- RhAuCuZn (F-43m, No. 216), neutral Zn vacancy (V(Zn)), 32-atom supercell, elemental reference states: r2SCAN formation enthalpy 1.98 eV
- MgIrZn (C2/m, No. 12), neutral Ir-on-Mg antisite (Ir(Mg)), 36-atom supercell, elemental reference states: PET-OMAD-S (machine-learned potential) formation enthalpy 2.10 eV
- HfTi2AlN (Cmcm, No. 63), neutral Ti vacancy (V(Ti)), 30-atom supercell, elemental reference states: r2SCAN+SOC (remark: doubtful: it includes the strain energy of another functional's geometry) formation enthalpy 3.51 eV
- Ta2PtAl3 (R-3m), neutral Pt vacancy, 24-atom cell, from the pure elements: LDA (remark: doubtful: it includes the strain energy of another functional's geometry) formation enthalpy 3.38 eV
- Ir3RhSi4 (Pm, No. 6), neutral Ir self-interstitial (Ir(i)), 32-atom supercell, elemental reference states: MS-B86bl (remark: doubtful: it includes the strain energy of another functional's geometry) formation enthalpy 3.01 eV
- Zr5S8 (C2/m, No. 12), neutral Zr vacancy (V(Zr)) (site 3 of 3), Zr-rich limit, 26-atom supercell: OFR2 (remark: doubtful: it includes the strain energy of another functional's geometry) formation enthalpy 3.38 eV
- CaCu3S3 (R-3), neutral Cu-on-S antisite, 28-atom cell, from the pure elements: r2SCAN formation enthalpy 3.04 eV
- Rb2CN2 (rubidium carbodiimide) (C2/m, No. 12), neutral Rb self-interstitial (Rb(i)), 35-atom supercell, elemental reference states: revTPSS (remark: doubtful: it includes the strain energy of another functional's geometry) formation enthalpy 3.28 eV
- MoNi3 (Pm-3n, No. 223), neutral Mo vacancy (V(Mo)), Ni-rich limit, 32-atom supercell: rev-vdW-DF2 (remark: doubtful: it includes the strain energy of another functional's geometry) formation enthalpy 2.43 eV
- K2TiFeO6 (P4mm), neutral Fe vacancy, 40-atom cell, from the pure elements: r2SCAN (remark: doubtful) formation enthalpy 5.28 eV
- SrY2Ni4Ga2 (C2/m), neutral Ni vacancy (8-fold site), 27-atom cell, from the pure elements: r2SCAN formation enthalpy 0.86 eV
- Ca2Cu4ZnSi3 (P-4m2), neutral Si vacancy (4-fold site), 30-atom cell, from the pure elements: PBEsol formation enthalpy 2.05 eV